Computed values

When Ba on Hf's site next to W on Hf's site in monoclinic HfO2 (P21/c) (charge +1, spin 1/2, about C1 symmetry, nucleus: Hf with 7 O at 1.97 to 2.62 Å, 2.25 Å from the atom with the most spin) is calculated with HSE06 (remark: a lower, rearranged state exists; the isotropic part lacks core polarization), the isotropic component of the ¹⁷⁷Hf hyperfine tensor is -23.4 MHz and the axial part (A∥ − A<sub>iso</sub>)/2 of the ¹⁷⁷Hf hyperfine tensor is 0.53 MHz.